HSE06 hybrid DFT run on AlF3 in Cmcm, Al 2p3/2 core level finished: binding energy from the valence band top = 70.61 eV
HSE06 hybrid DFT run on NiCoGeO4 in Imma, no. 74 finished: electronic permittivity = 4.10, refractive index = 2.03, birefringence = 0.009, reflectance below the gap = 0.115, electronic polarisability = 8.64 Å³ per formula unit
r²SCAN+U run on Na2Co(SeO4)2·2H2O in P-1 (remark: without LO-TO splitting) finished: top optical phonon = 3407 cm-1
r²SCAN with spin–orbit coupling run on Y3In3HfSe8 in R-3m, no. 166, electrons as charge carriers (remark: The undoped crystal's own electrons and holes change the coefficient by 10 μV/K or more up to 10¹⁹ per cm³ at 600 K and up to 10¹⁹ at 900 K, and the second set's often at heavier doping and lower temperature too. Those values, of which some even have their sign reversed, hang on the gap, and on giving electrons and holes the same relaxation time. r2SCAN usually makes a gap too narrow. HSE06 gives these bands a gap of 0.60 eV) finished: Seebeck coefficient at 900 K (doping 1e+18 per cm³) = 90 μV/K, Seebeck coefficient at 900 K (doping 1e+19 per cm³) = -90 μV/K, Seebeck coefficient at 900 K (doping 1e+20 per cm³) = -217 μV/K, Seebeck coefficient at 900 K (doping 1e+21 per cm³) = -85 μV/K
r2SCAN meta-GGA run on BaSc2Si3O10 in P21/m, no. 11 (remark: without LO-TO splitting) finished: top optical phonon = 1086 cm-1
r²SCAN+rVV10 and HSE06 run on CePdBi in F-43m finished: largest longitudinal e = 0.18 C/m², largest longitudinal d = 2.8 pC/N, largest shear d = 4.8 pC/N, size of hydrostatic d = 0.0 pC/N, largest longitudinal g = 16.1 mV m/N, largest thickness coupling k2 = 0.2 %
r2SCAN meta-GGA run on Mg2Pb in Fm-3m, no. 225 (remark: without LO-TO splitting) finished: top optical phonon = 216 cm-1
r²SCAN+rVV10 run on LaO in Fddd finished: vibrational free energy (50 K) = 41 meV/atom, vibrational free energy (100 K) = 37 meV/atom, vibrational free energy (200 K) = 21 meV/atom, vibrational free energy (298 K) = -5 meV/atom, vibrational free energy (600 K) = -126 meV/atom, vibrational free energy (1000 K) = -345 meV/atom
r2SCAN meta-GGA run on PdAu2Zn2 in R-3m, no. 166 finished: resistivity rise at 300 K = 0.34 % per K, resistivity at 77 K = 2.0 μΩ cm, resistivity of 8nm wire along best of three axes at 300 K = 19 μΩ cm, current weighted mean free path at 300 K = 15 nm, Drude lifetime at 300 K = 11 fs, electronic thermal conductivity by Wiedemann Franz at 300 K = 81 W/(m K)
r²SCAN+U run on CaVF4 in I41md, no. 109 finished: rms displacement along one axis at 298 K (Ca) = 0.100 Å, rms displacement along one axis at 298 K (V) = 0.085 Å, rms displacement along one axis at 298 K (F) = 0.123 Å
r2SCAN meta-GGA run on Co6GaAl5 in Cmmm, no. 65 finished: highest mode slope = 3.6 cm-1/GPa, highest mode Gruneisen parameter = 1.50, least Gruneisen parameter of modes from 50 cm-1 = 1.4, bulk modulus = 175 GPa
r²SCAN with spin–orbit coupling run on NaHF2 in I4/mcm, no. 140, p-type conduction finished: Seebeck coefficient at 900 K (doping 1e+18 per cm³) = 942 μV/K, Seebeck coefficient at 900 K (doping 1e+19 per cm³) = 744 μV/K, Seebeck coefficient at 900 K (doping 1e+20 per cm³) = 546 μV/K, Seebeck coefficient at 900 K (doping 1e+21 per cm³) = 347 μV/K
r²SCAN with spin–orbit coupling run on CdBeS2 in Pmc21, no. 26, p-type conduction finished: Seebeck coefficient at 300 K (doping 1e+18 per cm³) = 504 μV/K, Seebeck coefficient at 300 K (doping 1e+19 per cm³) = 308 μV/K, Seebeck coefficient at 300 K (doping 1e+20 per cm³) = 133 μV/K, Seebeck coefficient at 300 K (doping 1e+21 per cm³) = 43 μV/K
r2SCAN meta-GGA run on C in Fd-3m, no. 227 finished: rms displacement along one axis (C, 0 K) = 4.0 pm, rms displacement along one axis (C, 300 K) = 4.2 pm
r²SCAN+U run on Ag2NiMnO4 in P2/m finished: rms displacement at 298 K (Ag, a) = 0.097 Å, rms displacement at 298 K (Ag, b) = 0.094 Å, rms displacement at 298 K (Ag, c) = 0.075 Å, rms displacement at 298 K (Ni, a) = 0.065 Å, rms displacement at 298 K (Ni, b) = 0.066 Å, rms displacement at 298 K (Ni, c) = 0.079 Å
r2SCAN meta-GGA run on BaTe4O9 in C2/c finished: mean longitudinal polar phonon = 49 meV
HSE06 with spin–orbit coupling run on Ag2HgSiSe2S2 in C2, electrons finished: Seebeck coefficient at 300 K (doping 1e+18 per cm³) = -277 μV/K, Seebeck coefficient at 300 K (doping 1e+19 per cm³) = -111 μV/K, Seebeck coefficient at 300 K (doping 1e+20 per cm³) = -31 μV/K
r2SCAN meta-GGA run on Ti6C5 in C2/m finished: mean on site force constant (Ti) = 278 N/m, mean on site force constant (C) = 250 N/m
r²SCAN+U run on Ba2Cu2NiF12 in P-1, no. 2, 600 K finished: median free path (heat carriers) = 7.3 nm, median speed (heat carriers) = 2.2 km/s, median lifetime (heat carriers) = 2.8 ps
r²SCAN+rVV10 run on matlockite-type BiOI finished: rms displacement along one axis at 298 K (Bi) = 0.102 Å, rms displacement along one axis at 298 K (O) = 0.096 Å, rms displacement along one axis at 298 K (I) = 0.112 Å
r²SCAN with spin–orbit coupling run on ordered MoSe1.5S0.5 in P-6m2, no. 187 (remark: The undoped crystal's own electrons and holes change the coefficient by 10 μV/K or more up to 10¹⁹ per cm³ at 600 K and up to 10¹⁹ at 900 K, and the second set's often at heavier doping and lower temperature too. Those values, of which some even have their sign reversed, hang on the gap, and on giving electrons and holes the same relaxation time. r2SCAN usually makes a gap too narrow) finished: undoped conductivity over relaxation time (300 K) = 0.00058 ×10¹⁸ per Ω m s, undoped conductivity over relaxation time (600 K) = 0.078 ×10¹⁸ per Ω m s, undoped conductivity over relaxation time (900 K) = 0.51 ×10¹⁸ per Ω m s
r²SCAN+rVV10 run on ordered W0.5Mo0.5Se1.5S0.5 in P-6m2, no. 187 finished: energy above hull = 11 meV/atom, cohesive energy = 5.01 eV/atom, density = 7.60 g/cm³, formation energy with spin-orbit coupling = -0.736 eV/atom
r²SCAN+rVV10 and r²SCAN run on Tl3PbBr5 in P212121, no. 19 finished: strongest infrared line = 53 cm-1, strongest infrared line's intensity = 190 km/mol, total infrared intensity = 1102 km/mol, highest polar longitudinal frequency = 141 cm-1
r2SCAN meta-GGA run on ordered Sr0.5Ca0.5TiO3 in Pmc21, no. 26 (remark: signs depend on the cell's orientation) finished: piezoelectric strain coefficient (d15) = 58.3 pC/N, piezoelectric strain coefficient (d24) = 103 pC/N, piezoelectric strain coefficient (d31) = -10.3 pC/N, piezoelectric strain coefficient (d32) = 12.8 pC/N, piezoelectric strain coefficient (d33) = 24.6 pC/N